When Hf3S5Se (space group R3) is calculated with rev-vdW-DF2, the formation energy is -1.67 eV/atom.